Computed values

NaTaN2 (space group R-3m) by r2SCAN meta-GGA => D_calc 8.10 g/cm3, E_compound − E_competing phases -166 meV atom⁻¹, atomisation energy per atom 5.77 eV/atom
intermetallic UAuGa5 (space group No. 123) by r2SCAN meta-GGA => bulk modulus B0 91 GPa
CrNb3S6 (chromium niobium sulfide) (space group No. 182) by r2SCAN meta-GGA => E_f -1.3 eV/atom
intermetallic Sc3Pd4 (space group No. 148) by r2SCAN meta-GGA => E_f -0.9 eV/atom
NiGeTeO6 (space group No. 102) by r²SCAN+U+rVV10 => bulk modulus B0 218 GPa
LiAlTe2 (space group I-42d) by r²SCAN+rVV10 => cell volume per atom 30 Å3/atom
BaZnGeSe4 (space group Ama2) by the study of doping limits (r²SCAN+rVV10, against HSE06's band edges) => upper limit of the Fermi level under n-type doping, measured down from the CBM 0.248 eV, p-type doping limit relative to the valence band maximum 0.58 eV
Sr3ScCrO6 (strontium scandium chromium oxide) (space group No. 167) by r2SCAN meta-GGA => calculated minimum direct energy gap 2.84 eV